transition-state theory on r²SCAN+rVV10 run on model SiOCH: methylated a-SiO2, 2.8 Si-CH3 nm⁻², 1.4 OH nm⁻², ethanethiol adsorbed, lateral cell area 1.45 nm², under 10 Pa of gas (remark: not checked against measurements; one patch of a glass that a learned potential made; the slab may have a lower form) finished: log10 of the fractional coverage of physisorbed or chemisorbed intact molecules in equilibrium with the gas at 250 °C, not counting reactions = -6.7
RPBE//rev-vdW-DF2 run on Cl transfer from Al(N(CH3)2)2Cl* to the Al/Ir-terminated IrAl(110) surface to give Al(N(CH3)2)2* and Cl* finished: activation energy from the adsorbed reactant = 0.72 eV, energy of the activated complex relative to the reactant in the gas phase = -0.61 eV
PBEsol + non-self-consistent spin-orbit coupling on rescaled r²SCAN geometries run on cubic ruthenium aluminide [Pm-3m], isolated [100] nanowire with a diameter of 1.47 nm, made, Al19Ru19 per period, 38 atoms in total (remark: functionals differ widely on its moments) finished: electronic density of states at the Fermi energy, N(E_F) = 1.01 states/(eV atom)
HSE06 on r²SCAN geometries (VASP) run on cubic germanium [Fd-3m], V replacing Ge at the coherent twin interface with (111) twin plane, defect charge of +1 (remark: not checked against measurements; the charge may not stay on the guest) finished: ΔE_seg (site adjacent to the fault plane, nearest position, negative = segregation favored) = 0.000 eV, minimum segregation energy among sites near the fault, negative if attractive = -0.020 eV